Calculated properties

BaSrZr2O6 (Amm2), +0.5% uniaxial strain along [001] by LDA => directionally averaged hole effective mass (harmonic mean) 1.302 m_0
anti-Ruddlesden-Popper Ca4Sb2O (I4/mmm), +1.6% biaxial strain parallel to (001) by PBEsol => directionally averaged hole effective mass (harmonic mean) 0.293 m_0, E_strain 4.295 meV/atom, mean biaxial stress (tension positive) 1.751 GPa
ScGa2AlN4 (P-42m), +1% biaxial strain in the (001) plane by PBEsol => directionally averaged hole effective mass (harmonic mean) 1.671 m_0, E_strain 1.398 meV/atom, mean biaxial stress (tension positive) 1.942 GPa
monoclinic ordered Sn0.25Ge0.75S (Pm), fixed SnGe3Se4 cell by r2SCAN (remark: doubtful) => directionally averaged hole effective mass (harmonic mean) 0.688 m_0
ScBi2GaO6 (R3), on the lattice of ScBi2AlO6 by RPBE (remark: doubtful) => directionally averaged hole effective mass (harmonic mean) 3.528 m_0
trigonal WMo2S4Se2 (P3m1), uniaxially strained by +2.25% along [1-100] by PBE => directionally averaged hole effective mass (harmonic mean) 0.854 m_0
rhombohedral In2O3 (R-3), +3.6% [0001]/[11-20] shear strain by BLYP+D3(BJ) (remark: doubtful) => directionally averaged hole effective mass (harmonic mean) 2.362 m_0
CdSn3O4 (P4mm) by LAK => directionally averaged hole effective mass (harmonic mean) 0.823 m_0
monoclinic ordered Hf1.5Zr1.5N2O3 (Cm), +2.25% [001]/[100] shear strain by r2SCAN (remark: doubtful) => directionally averaged hole effective mass (harmonic mean) 1.418 m_0
tetragonal SnZrSe4 (I-4) by PBE (remark: doubtful) => directionally averaged hole effective mass (harmonic mean) 0.932 m_0
monoclinic PbCd3S2Se2 (Cm), +2% biaxial strain parallel to (100) by PBEsol (remark: doubtful: the gap is so narrow that the bands may be inverted) => directionally averaged hole effective mass (harmonic mean) 0.760 m_0
tetragonal BaSc2ZrO6 (P4/mmm) by PBE (remark: doubtful) => directionally averaged hole effective mass (harmonic mean) 0.955 m_0
Ga2PAs (P-4m2), +0.5% biaxial strain in the (100) plane by PW91 => directionally averaged hole effective mass (harmonic mean) 0.102 m_0, E_strain 0.693 meV/atom, mean biaxial stress (tension positive) 0.802 GPa
monoclinic Ga4Al2P3As3 (Pm) by PBEsol => directionally averaged hole effective mass (harmonic mean) 0.172 m_0, Voigt–Reuss–Hill shear modulus 45.90 GPa, VRH Young's modulus 115.0 GPa, Poisson's ratio ν_H in the Hill approximation 0.253, empirically estimated Vickers hardness 6.931 GPa
TiO2-B, uniaxially strained by +3.6% along [001] by PBE (remark: doubtful) => directionally averaged hole effective mass (harmonic mean) 3.687 m_0 [expt.: unstrained TiO2 (anatase, I41/amd): hole mass = 0.8 m_e]
GaB3N2P2 (Pmm2) by rVV10 => directionally averaged hole effective mass (harmonic mean) 0.423 m_0